We ran r2SCAN+rVV10 on TbRuCu (Imma) and found that its density ρ is 10.73 g/cm³, its energy above the lowest-energy combination of other phases is -17 meV atom⁻¹ and its density of states at the Fermi level is 0.56 per eV per atom.
We ran r2SCAN+rVV10 on In24AgAs7Se48 (P1) and found that its density ρ is 5.47 g/cm³, its energy above the lowest-energy combination of other phases is 49 meV atom⁻¹, its E_coh is 3.21 eV per atom and its density of states at the Fermi level is 0.00 per eV per atom.
When the vanadium carbide V4C (I41/amd) is calculated with DFT-r2SCAN, the density ρ is 6.08 g/cm³, the energy above the lowest-energy combination of other phases is 95 meV atom⁻¹, the E_coh is 5.51 eV per atom and the density of states at the Fermi level is 0.51 per eV per atom.
When CaSnSe2 (I41/amd) is calculated with r2SCAN+rVV10, the density ρ is 4.95 g/cm³, the energy above the lowest-energy combination of other phases is 40 meV atom⁻¹ and the E_coh is 4.14 eV per atom.